Computed values

Formula, Functional, Remark, Nearest-neighbor Ga distance at the saddle point of the minimum-barrier hop [Å], Vertical distance above the clean surface's outermost atom at the saddle of the minimum-barrier hop [Å], Bader charge at the transition state of the lowest-barrier hop [e], Size of the adatom's Hirshfeld spin moment at the activated state of the easiest hop [Bohr magnetons]
isolated Cu adatom on Mo(110) with 25% Ga in the top layer, r²SCAN+rVV10, the added element's arrangement is assumed, 2.36, 1.72, -0.18, 0.00